gaseous IrHCl3⁺, singlet, cation of: trichlorohydridoiridium | r2SCAN-D4//ωB97X-D3(BJ) | triplet energy relative to the singlet (without ZPE): 0.74 eV
gaseous HfI(NMe2)2⁻, singlet, anion of: bis(dimethylamido)iodohafnium | B2GP-PLYP-D3(BJ)//ωB97X-D3(BJ) | triplet energy relative to the singlet (without ZPE): 0.62 eV
gaseous Hf(OH)⁺, singlet, cation of: hydroxohafnium | ωB97M-V//ωB97X-D3(BJ) (remark: spin-contaminated) | triplet energy relative to the singlet (without ZPE): 0.52 eV
gaseous Ni(PH3), name: (phosphine)nickel | ωB97M-V//ωB97X-D3(BJ) | triplet energy relative to the singlet (without ZPE): 0.18 eV
gaseous RuEt(CO)⁻, singlet, anion of: carbonyl(ethyl)ruthenium | r2SCAN-D4//ωB97X-D3(BJ) (remark: a ground state's spin is unsure) | triplet energy relative to the singlet (without ZPE): 0.18 eV
gaseous Mo(NtBu)(NMe2)2, name: (tert-butylimido)bis(dimethylamido)molybdenum | ωB97M-V//ωB97X-D3(BJ) (remark: a ground state's spin is unsure) | triplet energy relative to the singlet (without ZPE): 0.14 eV
gaseous Zr(NMe2)2, name: bis(dimethylamido)zirconium | B2GP-PLYP-D3(BJ)//ωB97X-D3(BJ) (remark: a ground state's spin is unsure) | triplet energy relative to the singlet (without ZPE): 0.05 eV
gaseous ZrEtCl2⁻, singlet, rearranged, anion of: dichloro(ethyl)zirconium | r2SCAN-D4//ωB97X-D3(BJ) (remark: a ground state's spin is unsure) | triplet energy relative to the singlet (without ZPE): 0.02 eV
gaseous LaCl, name: lanthanum monochloride | ωB97M-V//ωB97X-D3(BJ) (remark: a ground state's spin is unsure; spin-contaminated) | triplet energy relative to the singlet (without ZPE): 0.17 eV
gaseous Mo(cod)(CO), name: carbonyl(1,5-cyclooctadiene)molybdenum | r2SCAN-D4//ωB97X-D3(BJ) | triplet energy relative to the singlet (without ZPE): 0.15 eV
gaseous Ru(NH2)3⁺, singlet, cation of: triamidoruthenium | PBE0-D3(BJ)//ωB97X-D3(BJ) (remark: a ground state's spin is unsure) | triplet energy relative to the singlet (without ZPE): -0.06 eV
gaseous Nb(OH)4⁻, singlet, anion of: tetrahydroxoniobium | PBE0-D3(BJ)//ωB97X-D3(BJ) | triplet energy relative to the singlet (without ZPE): 0.07 eV